DFT results

| Formula | System | Theory | Remark | Binding energy offset of the aluminum 2p3/2 photoemission peak from the substrate's own peak [eV] |
|---|---|---|---|---|
| bare α-Al2O3 (0001) substrate | surface Al atom (bonded to 3 O, and to C of the adsorbate; 0.7 Å above the adsorbate-free surface's top heavy atom) beside reacted SiHMe3 (split into C2H7Si (on Al and O) and CH3 (on Al)), surface coverage 0.73 nm⁻² | PBEsol ΔSCF on r²SCAN+rVV10 geometries | its lab check passed, but had no case like this; other products may be lower | -0.56 |